Within r²SCAN+rVV10//rev-vdW-DF2, H2 adsorbed on Ir(111) precovered with 7.8 CO per nm² (1.03 nm² cell) (remark: the same calculation in rev-vdW-DF2 missed its lab check on clean surfaces) is found to have a surface binding energy of the adsorbate, E_b (negative if bound) of -0.03 eV and a weakening of adsorption relative to the clean surface (positive if weaker) of 0.02 eV. Within rev-vdW-DF2, N2O* on p-cymene-precovered Ru(0001) (0.6 cymene/nm²) (1.59 nm² cell, cymene: p-cymene) (remark: this method missed its lab check on clean surfaces) is found to have a surface binding energy of the adsorbate, E_b (negative if bound) of -1.33 eV. Within optB88-vdW//rev-vdW-DF2, N2H4 adsorbed on C6H6-precovered Mo(110) with 1.1 C6H6 per nm² (periodic surface cell of 1.75 square nanometres) (remark: the same calculation in rev-vdW-DF2 missed its lab check on clean surfaces) is found to have a surface binding energy of the adsorbate, E_b (negative if bound) of -1.49 eV. Within r²SCAN+rVV10//rev-vdW-DF2, CoCl2(ads) on CoSi2(111) (Si-term., 3.6 N(CH3)2/nm² preadsorbed) (periodic surface cell of 1.12 square nanometres) (remark: the same calculation in rev-vdW-DF2 missed its lab check on clean surfaces) is found to have a surface binding energy of the adsorbate, E_b (negative if bound) of -2.82 eV and a weakening of adsorption relative to the clean surface (positive if weaker) of 0.17 eV. Within ωB97M-V//r²SCAN+rVV10, acetone adsorbed on bare monoclinic ZrO2(-111) (associative (non-dissociative) adsorption at 0.75 nm⁻²) (remark: a bond of the surface opens) is found to have an adsorption energy, negative when adsorption is favourable of -1.69 eV.